Computed values

Within RPA@r2SCAN, PdAlSn intermetallic (space group F-43m) is found to have an energy of mixing from PdAl2 and PdSn2 in the Fm-3m structure of -45.31 meV/atom.